[DFT (r2SCAN)] NaTl-type LiCd (110) surface: surface energy = 0.75 J/m2
[DFT (r2SCAN)] BaY2O4 (410) surface (Pnma): surface energy = 1.21 J/m2
[r2SCAN+rVV10] Na2Zn2S3 (C2/c), (20-1) surface: surface energy = 0.46 J/m2
[r2SCAN+rVV10] Te17Se12 (P1), (10-1) surface (remark: may be polar): surface energy = 0.26 J/m2
[DFT (r2SCAN)] KLiTe (P4/nmm), (001) surface: surface energy = 0.16 J/m2
[r2SCAN+rVV10] Al2GeSe (211) surface (I-42d): surface energy = 0.92 J/m2
[r2SCAN+U+rVV10] Ni7SnO16 (0001) surface (P-3m1), no spin: surface energy = 0.20 J/m2
[DFT (r2SCAN)] Sr2La8Si5CO26 (-111) surface (P1): surface energy = 1.17 J/m2
[DFT (r2SCAN)] MgPd2Al (P4/mmm), (110) surface: surface energy = 1.32 J/m2
[DFT (r2SCAN)] GaNb(PO4)2(SO4) (Cc), (100) surface plane (remark: may be polar): surface energy = 0.92 J/m2
[DFT (PBEsol)] Zr3Zn (100) surface (I4/mmm): surface energy = 1.75 J/m2
[DFT (r2SCAN)] Sm2Ta3O8S2 (121) surface (Pnnm) (remark: perhaps lowered by a distortion): surface energy = 1.12 J/m2
[DFT (r2SCAN)] Pd4Ge (010) surface (P-1): surface energy = 1.42 J/m2
[DFT (r2SCAN)] perovskite CaZrS3 (Pnma), (001) surface: surface energy = 0.69 J/m2
[DFT (r2SCAN)] FeSbTe (100) surface (P2_1/c): surface energy = 0.46 J/m2
[DFT (r2SCAN)] WPt (P4/mmm), (201) surface: surface energy = 2.66 J/m2
[DFT (r2SCAN)] LaNiAg (131) surface (Cmcm), no spin: surface energy = 0.93 J/m2
[r2SCAN+U] BaMg2V2O8 (0001) surface (P-3): surface energy = 0.60 J/m2
[r2SCAN+rVV10] BaAu3In3 (100) surface (Pmmn): surface energy = 0.94 J/m2
[r2SCAN+rVV10] Al3BC3 (P63/mmc), (20-21) surface (remark: may be polar): surface energy = 2.13 J/m2
[DFT (r2SCAN)] CdAlBiTe (010) surface (Pmn2_1): surface energy = 0.23 J/m2
[DFT (r2SCAN)] FeCo8 (I4/mmm), (100) surface: surface energy = 2.69 J/m2
[DFT (r2SCAN)] Er2Zr3Sn4 (21-32) surface (P6_3/mcm): surface energy = 1.25 J/m2
[r2SCAN+U] Mg2MnNb2O8 (100) surface (C2/c): surface energy = 1.07 J/m2